| Formula | Case | Theory | Remark | Result |
|---|---|---|---|---|
| a-SiO2 bearing 4.1 Si–CH3 groups per nm² | one impact of a neutral 25 eV Kr atom, incident along the normal, aimed at a point 0.1 Å from the highest Si atom, on a line that passes 1.28 Å from H 1.7 Å above the top and 1.40 Å from C 0.8 Å above the top, slab at 0 K, at the moment of the greatest force on the projectile | r²SCAN molecular dynamics | one trajectory, not a mean; a learned potential made the glass | force F exerted on the projectile 25.3 eV/Å; instantaneous distance of the projectile from the nearest silicon atom 1.80 angstrom; projectile depth below the topmost host atom (negative if above) -1.14 angstrom |
| β-Si3N4(0001) with 6.0 Si-H and 6.0 NH per nm² | one impact of a neutral 25 eV Ar atom, incident along the normal, aimed at a point 0.1 Å from the highest Si atom, on a line that passes 0.90 Å from H 1.0 Å above the top and 0.10 Å from Si 0.1 Å below the top, slab at 0 K, at the moment of the greatest force on the projectile | r²SCAN molecular dynamics | one trajectory, not a mean | force F exerted on the projectile 38.9 eV/Å; instantaneous distance of the projectile from the nearest silicon atom 1.54 angstrom; projectile depth below the topmost host atom (negative if above) -1.15 angstrom; instantaneous projectile kinetic energy 5.15 eV |
| p(2×2) asymmetric-dimer model of clean Si(100) | one impact of a neutral 25 eV Br atom, at normal incidence, aiming point 0.1 Å from the highest Si atom, line of incidence 0.10 Å from surface Si and 1.82 Å from Si at a depth of 1.4 Å, substrate at 0 K, when the force on the projectile peaks | r²SCAN molecular dynamics | one trajectory, not a mean | force F exerted on the projectile 38.6 eV/Å; instantaneous distance of the projectile from the nearest silicon atom 1.60 angstrom; projectile depth below the topmost host atom (negative if above) -1.45 angstrom; instantaneous projectile kinetic energy 15.36 eV |
| monolayer MoS2 | one impact of a neutral 25 eV Kr atom, normal incidence, impact line 1.44 Å from one top S atom and 1.89 Å from another top S atom, slab at 0 K, at peak force on the projectile | r²SCAN molecular dynamics | one trajectory, not a mean | force F exerted on the projectile 14.9 eV/Å; instantaneous distance of the projectile from the nearest sulfur atom 2.07 angstrom; projectile depth below the topmost host atom (negative if above) -0.97 angstrom; instantaneous projectile kinetic energy 12.89 eV |
| clean Si0.5Ge0.5(100)-p(2×2) surface with buckled dimers | one impact of a neutral 15 eV Ar atom, normal incidence, impact parameter 0.80 Å to a topmost Ge and 1.81 Å to a second Ge 1.5 Å below the top, T = 0 K, at maximum force on the projectile | r²SCAN molecular dynamics | one trajectory, not a mean | force F exerted on the projectile 20.9 eV/Å; instantaneous distance of the projectile from the nearest germanium atom 1.73 angstrom; projectile depth below the topmost host atom (negative if above) -1.24 angstrom; instantaneous projectile kinetic energy 4.78 eV |
| Ru(0001) without adsorbates | one impact of a neutral 5 eV Cl atom, normal incidence, impact parameter 0.77 Å to a topmost Ru and 1.30 Å to a second Ru 2.0 Å below the top, T = 0 K, at maximum force on the projectile | r²SCAN molecular dynamics | one trajectory, not a mean | force F exerted on the projectile 26.7 eV/Å; instantaneous distance of the projectile from the nearest ruthenium atom 1.70 angstrom; projectile depth below the topmost host atom (negative if above) -1.46 angstrom |
| hydroxylated monoclinic HfO2(001), with 7.6 bridging OH per nm², after adding 7.6 HF per nm² | one impact of a neutral 25 eV Ar atom, incident along the normal, aimed at a point 0.1 Å from the highest Hf atom, on a line that passes 0.70 Å from F at the top and 1.99 Å from H at the top, slab at 0 K, at the moment of the greatest force on the projectile | r²SCAN molecular dynamics | one trajectory, not a mean | force F exerted on the projectile 24.1 eV/Å; instantaneous distance of the projectile from the nearest fluorine atom 1.61 angstrom; projectile depth below the topmost host atom (negative if above) -1.19 angstrom |
| Mo(110) without adsorbates | one impact of a neutral 25 eV H atom, normal incidence, impact parameter 0.87 Å to a topmost Mo and 0.84 Å to a second Mo 2.1 Å below the top, T = 0 K, at maximum force on the projectile | r²SCAN molecular dynamics | one trajectory, not a mean; leaves out the loss to the electrons, which may be larger | force F exerted on the projectile 112.1 eV/Å; instantaneous distance of the projectile from the nearest molybdenum atom 0.81 angstrom; instantaneous projectile kinetic energy 2.34 eV |